Calculated properties

Task: estimate the HSE06 (partly with r²SCAN force constants) + T-matrix and Boltzmann transport result for a substitutional In dopant in diamond-cubic germanium (Fd$\bar{3}$m) ([defect] = 1×10²⁰ cm⁻³, q = -1, ignoring scattering from mobile carriers) (remark: the same calculation in r2SCAN missed its lab check on dopants that give free carriers).
Answer: average defect scattering rate of 0.5 THz phonons from the force-constant difference alone 0.011 ns⁻¹, average defect scattering rate of 1 THz phonons from the force-constant difference alone 0.20 ns⁻¹, average defect scattering rate of 1.5 THz phonons from the force-constant difference alone 1.7 ns⁻¹, average defect scattering rate of 2 THz phonons from the force-constant difference alone 40 ns⁻¹, average defect scattering rate of 3 THz phonons from the force-constant difference alone 30 ns⁻¹ and average defect scattering rate of 4 THz phonons from the force-constant difference alone 7.6 ns⁻¹

Q: What does rev-vdW-DF2 give for MoH2Cp2 adsorbed on Mo/N-terminated β-Mo2N(001) (remark: this method missed its lab check)?
A: The energy of adsorption (negative = exothermic) is -3.89 eV and the energy of formation from Mo(s), CH$_4$(g) and H$_2$(g) is 7.90 eV.

Task: estimate the ωB97X-D3(BJ) result for gaseous disilazane.
Answer: zero-point vibrational energy 1.819 eV

Task: estimate the r2SCAN result for an ordered alloy with manganese at a site fraction x = 1/8 on the aluminum sublattice of aluminium nitride (P6$_3$mc) (B4 parent lattice, cell formula Al$_7$MnN$_8$, cell symmetry P3m1, total charge 0, shear plane (10$\bar{1}$0), shear direction [$\bar{1}$2$\bar{1}$0], all other stresses zero) (remark: on a coarse k-mesh that may miss the band edges).
Answer: E$_{LUMO}$ − E$_{HOMO}$ at the r²SCAN σ$_{max}$ (0 in case of carrier doping by the impurity) 0.16 eV